Computed values

At the hybrid DFT (HSE06) level, lead at the hafnium position (Pb_Hf) in m-HfO₂ (total magnetic moment 1 μB for q = -1 and 0 μB for q = -2) (remark: one charge is never the lowest (negative U); the host also self-traps holes; such barriers missed their lab check, and real ones can be far lower) shows a classical capture barrier from the configuration-coordinate curves (hole capture at charge -2) of 1.33 eV and a Marcus capture barrier (hole capture at charge -2) of 1.01 eV.